First-principles data

Crystal & Case & Theory & Remark & Result \\
\hline
SiH3Cl(ads) → SiH2Cl(ads) + H(ads) on Si-terminated IrSi(011), axes b < a < c, at an F precoverage of 5.1 nm⁻² & 1.57 nm² cell & harmonic transition-state theory on rev-vdW-DF2 & this method missed its lab check on clean surfaces' barriers & lg(k_rev/s⁻¹) at 300 °C, site-normalised, unit coverages 1.8 \\
β-Si3N4 & pair made of hafnium at the silicon position and boron at the silicon position (HfSi–BSi), charge 0, spin 1/2, about Cs symmetry, nucleus: Hf with 5 N at 1.97 to 2.62 Å, part of the defect, 2.04 Å from the atom with the most spin & r²SCAN on HSE06 geometries & the isotropic part lacks core polarization & isotropic hyperfine coupling constant of ¹⁷⁷Hf -23.8 MHz; ¹⁷⁷Hf dipolar HFC A_dip (A∥ = A_iso + 2A_dip) 4.39 MHz \\